Computed values

[RPBE at r²SCAN's lattice] monoclinic HfZrO4 [Pc], carbon–hydrogen complex (C_O–H_i), polar orthorhombic phase, Hf and Zr in alternate (001) planes, charge -1, at a 4-fold site of O, C1 symmetry: length of the defect's C-H bond = 1.106 Å
[r²SCAN+rVV10] clean (111) surface of iridium, C atom (bonded to 2 H and C, and to Ir of the surface; one of 2 alike) of intact adsorbed C2H4, coverage 0.98 per nm²: length of the C–H bond = 1.09 Å, bonded C–C distance = 1.49 Å, bond length between adsorbate C and surface Ir = 2.13 Å, z coordinate relative to the highest non-hydrogen atom of the slab without adsorbate = 2.1 Å
[r²SCAN+rVV10] hydroxylated α-cristobalite SiO2(101) (single silanols, 4.9 OH/nm²), C atom (in C10H11HfO; bonded to H, 2 C and Hf; one of 10 alike) of the adsorbed product of the step O-Hf(C5H5)2Cl* + H2O → O-Hf(C5H5)2(OH)* + HCl (earlier: HfCp2Cl2 binds at O-H and loses Cl as HCl), coverage 0.61 per nm² (remark: the product may have lower forms): length of the C–H bond = 1.08 Å, min. C-C bond distance = 1.41 Å, longest C–C bond = 1.42 Å, length of the C–Hf bond = 2.52 Å, z coordinate relative to the highest non-hydrogen atom of the slab without adsorbate = 1.6 Å
[r²SCAN+rVV10] clean (111) surface of platinum, C atom (in C9H9O3Ru; bonded to 2 H and C, and to Pt of the surface) of the adsorbed product of the step Ru(dmbd)(CO)3 → C9H9O3Ru* + H* (Ru(dmbd)(CO)3 dissociates at a C-H bond of one of the diene's methyls; dmbd = 2,3-dimethylbutadiene), coverage 0.94 per nm² (remark: the program warned about the relaxation's electronic state; the product may have lower forms): length of the C–H bond = 1.09 Å, bonded C–C distance = 1.48 Å, bond length between adsorbate C and surface Pt = 2.09 Å, z coordinate relative to the highest non-hydrogen atom of the slab without adsorbate = 2.3 Å
[r²SCAN+rVV10] Si(100)-(2×1), with one H on each dimer atom, C atom (in C7H7O; bonded to H and 2 C; one of 5 alike) of reacted benzaldehyde (turned into C7H7O (with H from the slab, on Si)), coverage 0.85 per nm² (remark: other products may be lower): length of the C–H bond = 1.08 Å, bonded C–C distance = 1.39 Å, z coordinate relative to the highest non-hydrogen atom of the slab without adsorbate = 2.8 Å
[r²SCAN+rVV10] O-precovered Ru(0001) (0.25 ML, hcp sites, 2×2), C atom (bonded to 3 H and Si; one of 3 alike) of intact adsorbed SiMe3F, coverage 0.99 per nm²: length of the C–H bond = 1.09 Å, length of the C–Si bond = 1.85 Å, z coordinate relative to the highest non-hydrogen atom of the slab without adsorbate = 2.7 Å
[r²SCAN+rVV10] bare NiSi (010) substrate (Pnma axes, b < a, c), C atom (bonded to 3 H and Pt; C-Pt 2.11 Å) of intact adsorbed Pt(MeCp)Me3, coverage 0.89 per nm² (remark: the thin slab distorts; the surface is metastable, as it has a lower form; partly dissociated, with a bond stretched by over 18%; at best metastable, as a reacted form is lower): length of the C–H bond = 1.09 Å, z coordinate relative to the highest non-hydrogen atom of the slab without adsorbate = 4.7 Å
[r²SCAN+rVV10] Al2O3(0001) (α phase, clean surface), C atom (in C4H12NSi; bonded to 3 H and Si; C-Si 1.84 Å) of the adsorbed product of the step SiMe2(NMe2)2 → SiMe2(NMe2)* + NMe2*, coverage 0.73 per nm² (remark: the product may have lower forms): length of the C–H bond = 1.09 Å, z coordinate relative to the highest non-hydrogen atom of the slab without adsorbate = 2.6 Å
[r²SCAN+rVV10] bare Cu(100), C atom (in C2H6N; bonded to 3 H and N; one of 2 alike) of the adsorbed product of the step SiMe3(NMe2) → SiMe3* + NMe2*, coverage 0.99 per nm² (remark: the product may have lower forms): length of the C–H bond = 1.10 Å, length of the C–N bond = 1.46 Å, z coordinate relative to the highest non-hydrogen atom of the slab without adsorbate = 2.6 Å
[r²SCAN+rVV10] HfO2(-111) (monoclinic, hydroxylated, 2.3 terminal OH nm⁻² + 2.3 bridging OH nm⁻²), C atom (bonded to 2 H, N and C; one of 3 alike) of intact adsorbed NEt3, coverage 0.76 per nm²: length of the C–H bond = 1.09 Å, length of the C–N bond = 1.50 Å, bonded C–C distance = 1.52 Å, z coordinate relative to the highest non-hydrogen atom of the slab without adsorbate = 1.6 Å
[r²SCAN+rVV10] TiN(111), with a full layer of O in the places of the next N, and H on one O in three, C atom (in C7H18NSi, which has no bond to the surface; bonded to 3 H and Si; C-Si 1.87 Å) of reacted trimethyl(pyrrolidino)silane (turned into C7H18NSi (with H from the slab, with no bond to the surface)), coverage 1.08 per nm² (remark: an idealized termination; other products may be lower): length of the C–H bond = 1.09 Å, z coordinate relative to the highest non-hydrogen atom of the slab without adsorbate = 5.2 Å
[r²SCAN+rVV10] β-Si3N4(0001) surface with 6.0 NH2 and 6.0 NH groups per nm², C atom (in C6H18HfN3; bonded to 3 H and C; one of 2 alike) of the adsorbed product of the step N-Hf(NEtMe)3* + NH3 → N-Hf(NH2)(NEtMe)2* + HNEtMe (earlier: Hf(NEtMe)4 binds at N-H and loses NEtMe as HNEtMe), coverage 0.67 per nm² (remark: the product may have lower forms): length of the C–H bond = 1.09 Å, bonded C–C distance = 1.53 Å, z coordinate relative to the highest non-hydrogen atom of the slab without adsorbate = 2.9 Å
[r²SCAN+rVV10] bare amorphous InGaZnO4 substrate, C atom (bonded to H, 2 C and Mg; one of 2 alike) of intact adsorbed MgCp2, coverage 0.86 per nm² (remark: one small patch, and a learned potential made the glass; partly dissociated, with a bond stretched by over 18%; at best metastable, as a reacted form is lower): length of the C–H bond = 1.09 Å, min. C-C bond distance = 1.41 Å, longest C–C bond = 1.42 Å, length of the C–Mg bond = 2.40 Å, z coordinate relative to the highest non-hydrogen atom of the slab without adsorbate = 1.1 Å
[r²SCAN+rVV10] clean (110) surface of tungsten, C atom (bonded to H, N and C, and to W of the surface; one of 2 alike) of intact adsorbed 1,3-dimethylimidazol-2-ylidene, coverage 0.88 per nm²: length of the C–H bond = 1.08 Å, length of the C–N bond = 1.46 Å, bonded C–C distance = 1.46 Å, bond length between adsorbate C and surface W = 2.36 Å, z coordinate relative to the highest non-hydrogen atom of the slab without adsorbate = 2.1 Å
[r²SCAN+rVV10] Mo(110) surface with a 1/2 ML (2×1) oxygen overlayer in threefold sites, C atom (bonded to 3 H and N; one of 2 alike) of intact adsorbed HNMe2, coverage 0.89 per nm²: length of the C–H bond = 1.09 Å, length of the C–N bond = 1.48 Å, z coordinate relative to the highest non-hydrogen atom of the slab without adsorbate = 2.1 Å
[r²SCAN+rVV10] gaseous octamethylcyclotetrasiloxane (OMCTS), C atom (bonded to 3 H and Si; one of 8 alike), isolated molecule: length of the C–H bond = 1.09 Å, length of the C–Si bond = 1.85 Å